compound	symmetry	system	functional	remark	bulk modulus [GPa]
Ba2GaAgO4	No. 123	lattice parameters set to Ba2ScAgO4 values	SevenNet-0 (machine-learned potential)	-	63
LuCoGe3	I4mm	-	SevenNet-l3i5 (machine-learned potential)	-	101
Rh3Pt2Ni	No. 12	-	r2SCAN meta-GGA	-	248
Ba2CoWO6	Fm-3m	-	DFT (PBEsol)	-	149
HfZrLiCuSn4	No. 25	-	MACE-MPA-0 (machine-learned potential)	-	92
AlMo5	No. 65	-	HSE06 hybrid DFT	-	245
Ge8S5SeTe2	No. 10	-	MACE-MPA-0 (machine-learned potential)	-	51
VIr4Pd3	No. 139	-	HSE06 hybrid DFT	-	288
Y3Ga2PbGe	No. 8	-	HSE06 hybrid DFT	-	71
In2SSeTe	No. 6	-	PET-OMat-S+D3(BJ) (machine-learned potential)	-	37
Sn3In2Se6	No. 162	-	MACE-MPA-0 (machine-learned potential)	-	41
TaCo3Si5	No. 44	-	MACE-MPA-0 (machine-learned potential)	-	175
CaZrSeO6	P312	-	r2SCAN meta-GGA	-	110
HfPd2Cu	No. 123	-	PET-MAD-S 1.6 (machine-learned potential)	-	137
FeCo3Ni2	Cmmm	-	r2SCAN meta-GGA	-	207
USn	No. 123	-	DFT (PBEsol)	-	72
Sr2CdZnO2Se2	No. 156	lattice parameters set to Sr2CdZnO2S2 values	DFT (PBEsol)	-	83
W2CoPtNi2	P4mm	-	DFT-LDA	-	295
HfZr3VO10	No. 160	-	SevenNet-0 (machine-learned potential)	-	223
Al4Nb3C6	No. 166	-	SevenNet-l3i5 (machine-learned potential)	-	203
MoFeIr2	No. 47	-	r2SCAN meta-GGA	not the ground state	289
Co3Si	No. 221	-	rev-vdW-DF2	-	248
Sc5FePd4	No. 123	-	SevenNet-l3i5 (machine-learned potential)	-	116
V4Si2CN	No. 164	-	r2SCAN meta-GGA	-	220